Bi3SbTe6 in Pm, 2D sheet, layer count 2 by r2SCAN+rVV10 (remark: doubtful) → electron affinity 4.4 eV
CdHgMgZnSe4 in Aem2 by DFT-PBE → formation energy per atom -0.7 eV per atom
In2CO in P3m1, Cl-on-O substitution, site fraction 1/9 by DFT-PBE → DOS within ~0.4 eV of EF 0.169 states/eV per atom
Li4AgCuBi2 in R3m, neutral Li on the Ag site, pure-element reservoirs, 32-atom supercell by DFT (r2SCAN) → ΔEf -0.9 eV
rock-salt GaAs by PET-OMat-S (machine-learned potential) → bulk elastic modulus 60 GPa; vs experimental value: GaAs (F-43m): bulk modulus = 75.2 GPa (300 K)
ordered In0.5Ga0.5Sb in Cm, Zn-on-Ga substitution (6-fold site), site fraction 1/8 by DFT (r2SCAN) → substitution energy E_sub 0.1 eV
Cu2InAlO4 in C2/m by SevenNet-l3i5 (machine-learned potential) → V/N 12 A^3/atom
(110) R-Nb2O5 surface, 11.0 Å thick film by HSE06@PBE → calculated electronic band gap 4.3 eV; vs experimental value: bulk Nb2O5 (phase not stated): band gap = 3.48 eV
BaIr2P2 in I4/mmm, neutral Ir on the P site, pure-element reservoirs, 25-atom supercell by DFT (LDA) (remark: doubtful: it includes the strain energy of another functional's geometry) → ΔEf 1.8 eV
ordered KBr0.5I0.5 in P4/mmm by WC → calculated Eg^dir 3.550 eV
ordered Hf0.5Ti0.5Se2 in P21/m by RPBE → calculated electronic band gap 0.4 eV
CoNiGeSi in Pmn21, (010) surface, 16.0 Å film by DFT-PBE → DOS within ~0.2 eV of EF 0.644 states/eV per atom
Cd2MnS3 in P3m1, In-on-Cd substitution (site 2 of 2), In doping level: 12.5% by DFT-PBE (remark: not the ground state; doubtful: the moment doesn't fit the electron count, so bands are partly filled on this k-mesh) → net spin magnetisation per cell 19.22 μB, largest atomic spin magnetic moment 4.106 μB
(010) PbSnS2 surface in Amm2, 10.2 Å thick film by DFT-PBEsol → surface energy per unit area 0.4 J/m²
(11-20) InGaNAs surface in P3m1, 5.6 Å thick film by DFT-PBEsol → calculated Eg^dir 0.669 eV
In2Ge2O7 in Fd-3m, Mg substituting for In, 1 in 8 by DFT-PBEsol → substitution energy E_sub -0.8 eV